Simulation summary

Calculations on Cu substituting for Ag in Hf4CoAg (P4/mmm) (1 in 4) with GGA-PBEsol yield a DOS near E_F (about ±0.4 eV) of 0.714 states/eV per atom, a spin polarization near the Fermi level of -6.94 %, a total spin magnetic moment of the cell of 1.616 μ_B and a maximum local spin moment of 0.498 μ_B.
Calculations on RuPtAgAl6 (P4mm, no. 99) with BEEF-vdW yield a DOS near E_F (about ±0.4 eV) of 0.436 states/eV per atom.
Calculations on a palladium-for-gold substitution in delta-AuSn (P63/mmc, no. 194) (on 1 of 16 sublattice sites) with HSE yield a DOS near E_F (about ±0.4 eV) of 0.292 states/eV per atom.
Calculations on a nickel-for-aluminum substitution (next to 6 Al and 6 Zn) in Zn2Al3 (P-3m1, no. 164) (on 1 of 21 sublattice sites) with r²SCAN yield a DOS near E_F (about ±0.4 eV) of 0.382 states/eV per atom.
Calculations on CoCu2Al8 (C2/m) with GGA-PBEsol yield a DOS near E_F (about ±0.4 eV) of 0.314 states/eV per atom.
Calculations on an indium-for-magnesium substitution in MgLa2Cu4Si3 (P-4m2, no. 115) (on 1 of 4 sublattice sites) with r²SCAN+SOC yield a DOS near E_F (about ±0.4 eV) of 0.384 states/eV per atom.
With HISS, we obtain for GeTe (germanium(II) telluride) (Fmmm, no. 69) a DOS near E_F (about ±0.4 eV) of 0.170 states/eV per atom.
Calculations on a neutral Ag vacancy (4-fold site) in Ba2MgAg3Zn4 (P-4m2) (30-atom cell) with HSE yield a DOS near E_F (about ±0.4 eV) of 0.505 states/eV per atom.
With GGA-PBEsol, we obtain for Cr substituting for Mo in NbMoGe4 (C2/m) (1 in 6) a DOS near E_F (about ±0.4 eV) of 0.342 states/eV per atom.
Calculations on In2Ga5GeP2Sb6 (P1) (far pair) with vdW-DF-C09 yield a DOS near E_F (about ±0.4 eV) of 0.151 states/eV per atom.
With r²SCAN+rVV10, we obtain for MoVSe4 (Pmma, no. 51) a DOS near E_F (about ±0.4 eV) of 0.390 states/eV per atom, a spin polarization near the Fermi level of -20.90 % and a maximum local spin moment of 0.831 μ_B.
With r²SCAN+D3(BJ), we obtain for PtInF6 (P-1) (remark: doubtful: the average over energy may be far from the value at the Fermi level itself, and can even change the other way) a DOS near E_F (about ±0.4 eV) of 0.338 states/eV per atom.